compound  case  functional  remark  result
HfO₂/SiO₂ on s-Si₀.₇₅Ge₀.₂₅(001) (pseudomorphic to Si)  Si dangling bond (backed by one Ge, one O and one Si) with Sb in place of the Si (charge 0; 0.3 Å into the Si0.75Ge0.25 from the Si0.75Ge0.25/SiO2 interface at the channel's upper face; nearest its centre are Sb at 0.0 Å, O at 2.0 Å and Si at 2.6 Å) in a stack  PBEsol on HSE06 geometries  atoms' shifts narrowly missed their lab check; one small model of the interface; the alloy is an ordered stand-in  initial-state O 1s BE with the defect minus that without it, for one atom 4.0 Å from the defect center 0.03 eV; initial-state ΔBE(Si 2p) due to the defect (single atom, lower ΔBE of 2 site types 4.0 Å from defect center) -0.02 eV; defect-induced chemical shift of the silicon 2p binding energy (initial state, one atom, higher-valued of 2 environments at 4.0 Å from the defect centre) 0.05 eV
amorphous SiO₂ with an orthorhombic Hf₀.₅Zr₀.₅O₂(100) overlayer  O vacancy with added Cl (charge -1; 0.1 Å into the amorphous SiO2 from the interface; nearest its centre are Cl at 0.0 Å, Hf at 2.5 Å and Zr at 2.5 Å) in a stack  PBEsol on HSE06 geometries  atoms' shifts narrowly missed their lab check; one small model of the interface; the alloy is an ordered stand-in; includes a wider rearrangement of the stack; atoms move off their sites  initial-state O 1s BE with the defect minus that without it, for one atom 3.3 Å from the defect center -0.34 eV; initial-state O 1s BE with the defect minus that without it, for one atom 3.6 Å from the defect center -0.17 eV; initial-state ΔBE(O 1s) due to the defect (single atom, lower ΔBE of 2 site types 3.7 Å from defect center) -0.13 eV; defect-induced chemical shift of the oxygen 1s binding energy (initial state, one atom, higher-valued of 2 environments at 3.7 Å from the defect centre) -0.02 eV
monoclinic ZrO2(010) between TiN(001) electrodes with 5.5 more O per nm²  La on Ti's site (0.6 Å outside the electrode's outer plane; nearest its centre are La at 0.0 Å, O at 2.2 Å and N at 2.3 Å) in a stack  PBEsol on r2SCAN geometries  atoms' shifts narrowly missed their lab check; one small model of the interface  initial-state O 1s BE with the defect minus that without it, for one atom 2.2 Å from the defect center -0.38 eV; initial-state N 1s BE with the defect minus that without it, for one atom 2.3 Å from the defect center -0.52 eV; initial-state N 1s BE with the defect minus that without it, for one atom 2.4 Å from the defect center -0.50 eV; defect-induced N 1s core-level binding energy shift (initial-state approximation, mean of 2 atoms at 2.6 Å from the defect centre) -0.36 eV; initial-state N 1s BE with the defect minus that without it, for one atom 2.8 Å from the defect center -0.13 eV; initial-state O 1s BE with the defect minus that without it, for one atom 2.9 Å from the defect center 0.11 eV
a-HfO₂-coated a-InGaZn₄O₇  O vacancy (charge +2; 3.7 Å into the amorphous HfO2 from the interface; nearest its centre are O at 0.6 Å, Hf at 1.9 Å and Hf at 2.1 Å) in a stack  PBEsol on HSE06 geometries  atoms' shifts narrowly missed their lab check; one small model of the interface; includes a wider rearrangement of the stack; atoms move off their sites; the defect has rebonded away from its first site  initial-state ΔBE(O 1s) due to the defect (single atom, lower ΔBE of 2 site types 3.5 Å from defect center) 0.35 eV; defect-induced chemical shift of the oxygen 1s binding energy (initial state, one atom, higher-valued of 2 environments at 3.5 Å from the defect centre) 0.59 eV; initial-state Hf 4f BE with the defect minus that without it, for one atom 3.6 Å from the defect center 0.36 eV; defect-induced O 1s core-level binding energy shift (initial-state approximation, mean of 2 atoms at 3.6 Å from the defect centre) 0.40 eV
Hf₀.₅Zr₀.₅O₂ on Si(001) with an interfacial SiO₂ layer  interstitial H (charge +1; 1.2 Å into the amorphous SiO2 from the SiO2/Hf0.5Zr0.5O2 interface nearest the channel's lower face; nearest its centre are H at 0.0 Å, O at 1.0 Å and O at 2.1 Å) in a stack  PBEsol on HSE06 geometries  atoms' shifts narrowly missed their lab check; one small model of the interface  defect-induced chemical shift of the oxygen 1s binding energy (initial state, one atom, higher-valued of 2 environments at 3.0 Å from the defect centre) 0.52 eV; initial-state O 1s BE with the defect minus that without it, for one atom 3.2 Å from the defect center 0.21 eV; initial-state O 1s BE with the defect minus that without it, for one atom 3.3 Å from the defect center 0.40 eV; initial-state O 1s BE with the defect minus that without it, for one atom 3.5 Å from the defect center 0.42 eV
a-HfO₂-coated a-InGa₃Zn₂O₈  O vacancy with added N (charge +4; spin moment 1 μB; 0.3 Å into the amorphous HfO2 from the interface; nearest its centre are N at 0.0 Å, O at 1.3 Å and O at 1.4 Å) in a stack  PBEsol on HSE06 geometries  atoms' shifts narrowly missed their lab check; one small model of the interface; includes a wider rearrangement of the stack; atoms move off their sites  defect-induced chemical shift of the oxygen 1s binding energy (initial state, one atom, higher-valued of 2 environments at 2.9 Å from the defect centre) 0.68 eV; initial-state ΔBE(Hf 4f) due to the defect (single atom, lower ΔBE of 2 site types 3.2 Å from defect center) 0.35 eV; defect-induced chemical shift of the hafnium 4f binding energy (initial state, one atom, higher-valued of 2 environments at 3.2 Å from the defect centre) 0.58 eV; initial-state O 1s BE with the defect minus that without it, for one atom 3.3 Å from the defect center 0.17 eV; initial-state ΔBE(O 1s) due to the defect (single atom, lower ΔBE of 2 site types 3.4 Å from defect center) 0.39 eV; defect-induced chemical shift of the oxygen 1s binding energy (initial state, one atom, higher-valued of 2 environments at 3.4 Å from the defect centre) 0.56 eV
Al₂O₃ on (0001) GaN  interstitial H (charge -1; 4.2 Å into the amorphous Al2O3 from the interface at the Ga face (0001) of GaN; nearest its centre are H at 0.0 Å, Al at 1.6 Å and Al at 2.1 Å) in a stack  PBEsol on HSE06 geometries  atoms' shifts narrowly missed their lab check; one small model of the interface; the glass has partly ordered  initial-state O 1s BE with the defect minus that without it, for one atom 3.0 Å from the defect center -0.44 eV; initial-state Al 2p BE with the defect minus that without it, for one atom 3.1 Å from the defect center -0.45 eV; initial-state O 1s BE with the defect minus that without it, for one atom 3.2 Å from the defect center -0.39 eV; initial-state O 1s BE with the defect minus that without it, for one atom 3.3 Å from the defect center -0.28 eV
a-Al₂O₃-coated a-InGaZn₄O₇  interstitial O (charge 0; 1.4 Å into the amorphous Al2O3 from the interface; nearest its centre are O at 0.0 Å, Al at 1.7 Å and Al at 1.8 Å) in a stack  PBEsol on HSE06 geometries  atoms' shifts narrowly missed their lab check; one small model of the interface; includes a wider rearrangement of the stack; atoms move off their sites  initial-state O 1s core-level shift (CLS) in binding energy due to the defect for a single atom at 2.7 Å from its centre (2nd highest in value of 3 inequivalent sites there) 0.03 eV; defect-induced chemical shift of the oxygen 1s binding energy (initial state, one atom, highest value among 3 environments at 2.7 Å from the defect centre) 1.81 eV; initial-state ΔBE(O 1s) due to the defect (single atom, lower ΔBE of 2 site types 2.8 Å from defect center) -0.04 eV; defect-induced chemical shift of the oxygen 1s binding energy (initial state, one atom, higher-valued of 2 environments at 2.8 Å from the defect centre) 2.97 eV; initial-state O 1s BE with the defect minus that without it, for one atom 3.0 Å from the defect center 0.19 eV; initial-state ΔBE(O 1s) due to the defect (single atom, lower ΔBE of 2 site types 3.1 Å from defect center) -0.09 eV